First-principles data

## Al3Sc5 (space group No. 139)
r²SCAN results
states at the Fermi level per eV per atom of its element (Sc 3d): 0.64
states at the Fermi level per eV per atom of its element (Al 3p): 0.17

## ZnIr5Sc2B2 (space group No. 127)
r²SCAN results
states at the Fermi level per eV per atom of its element (Sc 3d): 0.41
states at the Fermi level per eV per atom of its element (Ir 5d): 0.27
states at the Fermi level per eV per atom of its element (Zn 3d): 0.025
states at the Fermi level per eV per atom of its element (B 2p): 0.13

## SnTi3H2 (space group No. 40)
r²SCAN results
states at the Fermi level per eV per atom of its element (Ti 3d): 1.04
states at the Fermi level per eV per atom of its element (Sn 5s): 0.004
states at the Fermi level per eV per atom of its element (Sn 5p): 0.086
states at the Fermi level per eV per atom of its element (H 1s): 0.007

## GaIrFeTa (space group No. 216)
r²SCAN results
states at the Fermi level per eV per atom of its element (Ta 5d): 0.22
states at the Fermi level per eV per atom of its element (Fe 3d): 0.47
states at the Fermi level per eV per atom of its element (Ir 5d): 0.24
states at the Fermi level per eV per atom of its element (Ga 4s): 0.015
states at the Fermi level per eV per atom of its element (Ga 4p): 0.13